Computed values

Q: What does revTPSS give for orthorhombic Pb3(B3O7)(NO3) (Pnma, orthorhombic)?
A: The computed bandgap is 3.19 eV.

Q: What does GGA-PBEsol give for B1 KI (on the r2SCAN+rVV10 structure) (remark: on the structure from r²SCAN+rVV10, of the electrons alone, at long wavelengths)?
A: The optical refractive index is 1.72 and the optical anisotropy Δn is 0.000.
Experimentally, KI (Fm-3m) has a refractive index of 1.667 (cubic, at 589 nm).